Simulation summary

a collision-limit estimate on ωB97M(2)//PBE0-D3(BJ) run on gas-phase reaction Ni(C2Me2)(CO)3 → Ni(C2Me2)(CO)2 + CO, C2Me2: 2-butyne (remark: not checked against measurements) finished: upper limit of log10 k∞ (k∞ in s⁻¹) at 200 °C = 7.6, upper limit of log10 k∞ (k∞ in s⁻¹) at 300 °C = 9.1, upper limit of log10 k∞ (k∞ in s⁻¹) at 400 °C = 10.2
a collision-limit estimate on PBE0-D3(BJ) run on gas-phase reaction SnMe3Br → SnMe3 + Br (remark: not checked against measurements) finished: upper limit of log10 k∞ (k∞ in s⁻¹) at 200 °C = -22.8, upper limit of log10 k∞ (k∞ in s⁻¹) at 300 °C = -15.9, upper limit of log10 k∞ (k∞ in s⁻¹) at 400 °C = -11.1
a collision-limit estimate on CCSD(T)//PBE0-D3(BJ) run on gas-phase reaction AlBr3(CO) → AlBr3 + CO (remark: not checked against measurements) finished: upper limit of log10 k∞ (k∞ in s⁻¹) at 200 °C = 12.5
a collision-limit estimate on ωB97M-V//PBE0-D3(BJ) run on gas-phase reaction ReCp(CO)2(CNMe) → ReCp(CO)2 + CNMe, CNMe: methyl isocyanide (remark: not checked against measurements) finished: upper limit of log10 k∞ (k∞ in s⁻¹) at 200 °C = -12.7, upper limit of log10 k∞ (k∞ in s⁻¹) at 300 °C = -7.4, upper limit of log10 k∞ (k∞ in s⁻¹) at 400 °C = -3.7
a collision-limit estimate on CCSD(T)//PBE0-D3(BJ) run on gas-phase reaction NbI5 → NbI4 + I (remark: not checked against measurements) finished: upper limit of log10 k∞ (k∞ in s⁻¹) at 200 °C = 2.5, upper limit of log10 k∞ (k∞ in s⁻¹) at 300 °C = 5.0, upper limit of log10 k∞ (k∞ in s⁻¹) at 400 °C = 6.8
a collision-limit estimate on CCSD(T)//PBE0-D3(BJ) run on gas-phase reaction PdMe2(PMe3)2 → PdMe(PMe3)2 + Me (remark: not checked against measurements) finished: upper limit of log10 k∞ (k∞ in s⁻¹) at 200 °C = -6.8, upper limit of log10 k∞ (k∞ in s⁻¹) at 300 °C = -2.2, upper limit of log10 k∞ (k∞ in s⁻¹) at 400 °C = 1.0
a collision-limit estimate on ωB97M(2)//PBE0-D3(BJ) run on the gas-phase reaction [Sn(OiPr)4]2 → 2 Sn(OiPr)4 (remark: not checked against measurements) finished: upper limit of log10 k∞ (k∞ in s⁻¹) at 200 °C = 4.8, upper limit of log10 k∞ (k∞ in s⁻¹) at 300 °C = 7.5, upper limit of log10 k∞ (k∞ in s⁻¹) at 400 °C = 9.4
a collision-limit estimate on CCSD(T)//PBE0-D3(BJ) run on gas-phase reaction GaCl3(NH2Me) → GaCl3 + MeNH2 (remark: not checked against measurements) finished: upper limit of log10 k∞ (k∞ in s⁻¹) at 200 °C = 1.5, upper limit of log10 k∞ (k∞ in s⁻¹) at 300 °C = 4.4, upper limit of log10 k∞ (k∞ in s⁻¹) at 400 °C = 6.4